DFT results

[revTPSS] Ba2TiSnO6 (Fm-3m): calculated E_gap = 2.88 eV
[SevenNet-l3i5 (machine-learned potential)] Lu₄AlNbO₁₀ (lutetium aluminum niobium oxide) (No. 9), neutral O-site vacancy (V_{O}) (site 5 of 10), 32 atoms per supercell, pure elements as reference: energy of formation = 5.98 eV
[rev-vdW-DF2] yuanjiangite (AuSn): DOS within ~0.4 eV of EF = 0.348 states/eV per atom
[PBEsol] In2O3 (C2/m), (100) surface, 11.6 Å film: E_surf = 0.88 J/m²
[BLYP] RuCuAl₄ intermetallic (No. 166), neutral Al-site vacancy (V_{Al}) (10-fold site), 24 atoms per supercell, pure elements as reference (remark: doubtful: it includes the strain energy of another functional's geometry): energy of formation = 1.94 eV
[GFN1-xTB (tight binding)] TiMoS2Se2 (P3m1), As substituting for S (next to 3 Mo), 1 in 8 (remark: doubtful: it relaxed to a cell whose proportions differ from the given one's by over 8%): DOS within ~0.4 eV of EF = 0.719 states/eV per atom
[r2SCAN+D3(BJ)] WMo₂S₃Se₃ (No. 8), freestanding sheet, 2-layer slab: calculated smallest direct gap = 1.438 eV
[PBE+D3(BJ)] KNaLi₂Te₂ (potassium sodium lithium telluride) (No. 51), (110)-oriented surface, film thickness 4.6 Å: ionization potential (IP) = 3.93 eV